Simulation summary

vdW-DF2 gives KPdH [Cmcm] (remark: doubtful) a direction-averaged hole mass mh (harmonic mean) of 1.415 m0.
r²SCAN predicts that hexagonal tripotassium bismuthide(0001) [P63/mmc, no. 194] (thickness t = 10.9 Å) has a calculated bandgap of 0.60 eV.